Computed values

Q: What does r2SCAN molecular dynamics give for one impact of a neutral 15 eV Ar atom on rearranged configuration of F- and NH-bearing amorphous Si3N4 (perpendicular incidence, impact site 0.1 Å from the centre of the largest hollow among the top atoms, path missing H (1.7 Å below the top) by 0.24 Å and N (2.5 Å below the top) by 0.37 Å, slab temperature 0 K, depth origin at the host's highest atom, increasing downward) (remark: the total energy wasn't well conserved; one trajectory, not a mean; a learned potential made the glass)?
A: The total kinetic energy of the slab atoms after 1.3 fs is 0.00 eV, the total kinetic energy of the slab atoms after 8.8 fs is 0.00 eV, the total kinetic energy of the slab atoms after 16.3 fs is 0.06 eV, the total kinetic energy of the slab atoms after 24.3 fs is 1.61 eV, the total kinetic energy of the slab atoms after 29.4 fs is 3.58 eV and the total kinetic energy of the slab atoms after 36.6 fs is 6.75 eV.

Q: What does r2SCAN molecular dynamics give for one impact of a neutral 25 eV Xe atom on F-terminated Si(100)-(2×1) (one F per dimer atom) (impinging along the normal, aimed 0.1 Å from the highest Si, with the line 0.59 Å from an F atom 1.5 Å over the top and 0.10 Å from an Si atom in the top level, surface at 0 K, depths below the host's highest atom (above it negative)) (remark: one trajectory, not a mean)?
A: The total kinetic energy of the slab atoms after 482.3 fs is 5.03 eV and the total kinetic energy of the slab atoms after 524.3 fs is 4.36 eV.